Computed values

Crystal	System	Theory	EB(Ru 3d5/2) (EF = 0, calibrated to one experimental line) [eV]	Ru 3d5/2 binding energy shift relative to the substrate peak [eV]
Ru(0001)-p(2×2)-O (θ = 1/4, hcp sites)	surface Ru atom (bonded to 9 Ru, and to N of the adsorbate; 0.9 Å below the adsorbate-free surface's top heavy atom) beside intact adsorbed NO, at a coverage of 0.99/nm²	PBEsol ΔSCF on r2SCAN+rVV10 geometries	280.33	0.34